At the ωB97M-V/SMD//B3LYP-D4 level, Si-C bond cleavage of the Si(OH)$_{3}$-CF$_{3}$ cluster by the OH⁻ anion in aqueous solution (pristine or plasma-exposed low-k film model) (3 added explicit waters, c(etchant) = 1 mol/L, along the associative path) (remark: this method missed its lab check; the change with temperature is unreliable) shows an activation free energy at 80 °C (largest rise from the reactants or any earlier minimum) of 51.7 kJ mol⁻¹ and a log10(k$_{Eyring}$/s⁻¹) per bond at 80 °C with 1 mol/L etchant of 5.2.